| formula | space group | system | theory | remark | result |
|---|---|---|---|---|---|
| Cu2ScAl | Fm-3m | - | DFT-r2SCAN | not checked against measurements | share of the projected density of states at the Fermi level (Cu d orbitals) 16 % |
| monoclinic gallium oxide | - | Te atom occupying an O lattice site (TeO), O site with 3 Ga ligands, mean bond length 1.91 Å, net spin moment 1 μB when the charge is +3 and 0 μB when it is +2 | DFT-r2SCAN | one charge is never the lowest (negative U); the host also self-traps holes; such energies were too low in their lab check | vertical photoionization energy (hole release from charge +3) 1.80 eV |
| am-InGaZnO$_4$ | - | In atom (bonded to 6 O at 2.09 to 2.37 Å), undefected host, quenched structure no. 4 | HSE06 on r2SCAN geometries | such values missed their lab check, which had only other elements; a learned potential made the glass | quadrupole coupling C_Q of ¹¹⁵In 242 MHz |
| bare (0001) surface of α-Al$_2$O$_3$ | - | reaction MoF6 → MoF5* + F* (dissociative adsorption), A = 1.37 nm² per surface cell | rev-vdW-DF2//r2SCAN+rVV10 | not checked against measurements | reaction energy (from the separated reactants to the product, at the best site found) -3.36 eV |
| TiO$_2$(001) (anatase, hydroxylated, terminal OH at 4.7 nm⁻²) | - | surface Ti atom (bonded to 6 O; 1.5 Å below the adsorbate-free surface's top heavy atom) beside the adsorbed product of the step O-H* + TiCl4 → O-TiCl3* + HCl, θ = 0.78 nm⁻² | r2SCAN on r2SCAN+rVV10 geometries | the real surface's full reconstruction is left out; the product may have lower forms; less sure, as electrons probably drifted into a level that the hole pulls down | Bader charge of Ti (with the core hole, counting its charge) 2.10 e |
| the gas-phase ion-pair formation e⁻ + B(vinyl) → B⁺ + C2H3⁻ + e⁻ | - | - | B2GP-PLYP-D3(BJ)//ωB97X-D3(BJ) | not checked against measurements | thermochemical threshold energy at 0 K 12.07 eV |
| Sn-substituted 3C-SiC (F-43m) at a doping level of 1.5×10²¹ atoms/cm³ (3.12% of C lattice positions) | - | neutral dopants in a periodic supercell, undoped r2SCAN lattice parameters, without SOC | DFT-r2SCAN | not checked against measurements; the valence band edge is ill-defined | computed mean energy of the Sn p level in the gap (above the valence band edge) 0.71 eV; computed bottom of the Sn p level in the gap (above the valence band edge) 0.33 eV; computed top of the Sn p level in the gap (above the valence band edge) 1.00 eV; filling of the Sn p level in the gap 100 %; share on Sn of the Sn p level in the gap 33 % |
| single Mg atom on S-deficient freestanding monolayer 1H-NbS$_2$, one S atom removed from the top surface | - | - | r2SCAN+rVV10 on rev-vdW-DF2 geometries | not checked against measurements; noisy, as this method makes the sheet falsely magnetic | barrier to pass through the sheet from where it lands (from above) 2.31 eV; barrier to pass through the sheet from where it lands (from below) 2.45 eV |
| reaction Mo(CH3)Cp2Cl* + H* → MoCp2Cl* + CH4* on Mo(110) | - | - | harmonic transition-state theory on rev-vdW-DF2 | this method missed its lab check on barriers; the barrier may be far too high, as the path may not begin at the reactant's lowest pose | log10 of the forward rate constant in s⁻¹ (200 °C, per site at unit coverages) -11.3; log10 of the forward rate constant in s⁻¹ (300 °C, per site at unit coverages) -7.1; log10 of the forward rate constant in s⁻¹ (400 °C, per site at unit coverages) -4.1; log10 of the backward rate constant in s⁻¹ (300 °C, per site at unit coverages) -5.0 |
| reaction of adsorbed Al(CH$_3$)$_2$Cl with adsorbed Ti(CH$_3$)Cl$_3$ to give adsorbed Al(CH$_3$)$_2$Cl$_2$ and adsorbed Ti(CH$_3$)Cl$_2$ on Al-terminated γ-TiAl(110) | - | - | RPBE//rev-vdW-DF2 | this method puts whole depositions too far uphill; may include the slab's own magnetism | reaction energy (each species adsorbed separately) 0.13 eV |
| bare Ru(0001) | - | reaction [C5H7O2]* + Ru(chd)(CO)3 → [C5H7O2]Ru(chd)(CO)2* + CO (Ru(chd)(CO)3 = tricarbonyl(1,3-cyclohexadiene)ruthenium) at a full inhibitor layer of acetylacetone (enol) (bound by Hacac → C5H7O2* + ½ H2; 2.5 per nm²), 1.57 nm² cell, gas at 10 Pa | transition-state theory on r2SCAN+rVV10 | not checked against measurements; an unconfirmed saddle; with estimated vibrations | log10 of the prefactor of the reaction from the adsorbed state in s⁻¹ (250 °C) 10.2; log10 of the rate constant of the reaction from the adsorbed state in s⁻¹ (250 °C) -7.2 |
| disordered RuO$_2$ adlayer on Ru(0001) with surface OH coverage of 3.8 per nm² (model of native RuOx on Ru) | - | reaction O-H* + Ru(tmm)(CO)3 → O-Ru(CO)3(tmm·H)* (Ru(tmm)(CO)3 = tricarbonyl(trimethylenemethane)ruthenium) at a full inhibitor layer of (dimethylamino)trimethylsilane (bound by SiMe3(NMe2) + H* → SiC3H9* + C2H7N; 2.5 per nm²), 1.57 nm² slab cell, gas phase at 10 Pa | transition-state theory on r2SCAN+rVV10 | not checked against measurements; a surface atom is drawn up, over an unknown barrier; from a constrained structure, not a true saddle; one patch of a glass that a learned potential made; the true top may be higher; with estimated vibrations | log10 of the prefactor of the reaction from the adsorbed state in s⁻¹ (250 °C) 12.4; log10 of the rate constant of the reaction from the adsorbed state in s⁻¹ (250 °C) -10.6 |
| otherwise H-covered Si(001)-2×1 | - | reaction Si2H6(g) → SiH3* + SiH3* (dissociative adsorption) at neighbouring atoms of two dimers in one row (bare Si and bare Si), 2.36 nm² cell | rev-vdW-DF2//r2SCAN+rVV10 | not checked against measurements | adsorption energy before reaction (negative if bound) -0.43 eV; reaction energy (from the separated reactants to the product) -2.75 eV |
| zinc-blende GaP | F-43m | vacancy of P, charge 0, spin 1/2, about Cs symmetry, nucleus: P with 4 Ga at 2.35 to 2.38 Å, 4.57 Å from the atom with the most spin, mean of 2 alike | PBEsol on HSE06 geometries | this charge is never the stable one; the isotropic part lacks core polarization; in a test radical the isotropic part was over 25% off the all-electron value | isotropic ³¹P hyperfine coupling a 97.5 MHz; axial ³¹P hyperfine coupling b (A∥ = a + 2b) 11.9 MHz |
| polar orthorhombic (Pca21) HfO$_2$ | - | in-plane lattice fixed to the polar phase's (001) plane at -2% biaxial strain, most stable orientation of this phase | r2SCAN+rVV10 | - | effective coordination number of Hf 6.8; mean bond length of Hf 2.131 Å; effective coordination number of O 3.4; mean bond length of O 2.129 Å |
| hydrogenated amorphous silicon carbonitride (SiCN:H) with 39% H (modelled as Si36N22C28H54) | - | reaction Si-CH3 + HBr → Si-Br + CH4 of one molecule with one Si-CH3 bond, at one 1.86 Å bond picked as typical, with the attacked Si bonded to 2 N and 2 C, and the leaving C to 3 H and 1 Si at angles of 110°, 110° and 113° to the bond | transition-state theory on r2SCAN+rVV10 | not checked against measurements; the glass is a bond-switching model; the highest of 2 saddles; no tunnelling or back reaction | log10 of the prefactor in s⁻¹ (including the zero-point term, 25 °C) 12.9; log10 of the rate constant in s⁻¹ (once the molecule is beside the bond, 400 °C) 4.4; log10 of the rate per bond in s⁻¹ (in equilibrium with the gas at 1 bar, 400 °C) -2.0; log10 of the prefactor in s⁻¹ (including the zero-point term, 400 °C) 12.7; log10 of the rate constant in s⁻¹ (once the molecule is beside the bond, 900 °C) 7.9; log10 of the rate per bond in s⁻¹ (in equilibrium with the gas at 1 bar, 900 °C) 1.3 |